Computed values

* Ca₃SrBr₄F₄ (P4mm, tetragonal): DD-r²SCANH with spin-orbit coupling excess of the least direct gap over the band gap by DD-r2SCANH 0.00 eV